First-principles data

formula; space group; system; method; remark; result
calcium magnesium bismuth iodide (CaMgBiI); R3̄m, #166; -; HSE06; -; calculated energy band gap 1.89 eV
intermetallic MgRhSn₂; Cmcm, #63; (041)-oriented surface; r²SCAN; -; surface formation energy 0.82 J/m2
cesium calcium lutetium telluride (Cs₂CaLu₄Te₈); Pmma, #51; -; r2SCAN+rVV10; -; volume 35.2 Å3/atom
tantalum ruthenium tin germanide (Ta₂Ru₄SnGe); I4₁/amd, #141; (213)-oriented surface; r²SCAN; -; work function 4.28 eV
actinium rhodium germanide (AcRh₂Ge₂); I4/mmm, #139; ISPIN = 1; r²SCAN; -; volume 19.8 Å3/atom
zirconium tantalum silicide (Zr₂TaSi₂); Immm, #71; -; r²SCAN; -; bulk modulus 156 GPa
Pd2AlGe; P21; (100) surface; r²SCAN; -; work function 4.60 eV
Zr₆In₂C₃S₆; R3̄, #148; (0001)-oriented surface, slab: large; r²SCAN; -; adsorption energy E_ads of H at the r2SCAN level 0.68 eV
hafnium zirconium tungsten oxide (Hf₇Zr₈WO₃₂); I4̄2m, #121; (111)-oriented surface; r²SCAN; -; surface formation energy 1.31 J/m2
CrGeTe₂; P4/mmm, #123; -; r2SCAN+rVV10; -; volume 24.5 Å3/atom
intermetallic Sc₂CoGa; Fm3̄m, #225; (110)-oriented surface; r²SCAN; -; work function 3.82 eV
zirconium diselenide (ZrSe₂); P3̄m1, #164; (0001)-oriented surface; r²SCAN; -; surface formation energy 0.04 J/m2
Zn₂NH₂F₃; Cmcm, #63; -; r²SCAN; -; volume 12.6 Å3/atom
Ti2Pd2Pt; Cmcm; -; r²SCAN; -; volume 15.4 Å3/atom
Zn₈Hg₆CuGdSe₈S₈; Cm, #8; -; r2SCAN+rVV10; the magnetic order is undecided; "highest magnetic moment on any atom 6.96 μB; spontaneous magnetization 0.11 T; E(lowest non-FM order) − E(FM) 0.0 meV per magnetic atom"
zirconium tantalum sulfide (ZrTaS); P4/nmm, #129; -; r²SCAN; -; bulk modulus 115 GPa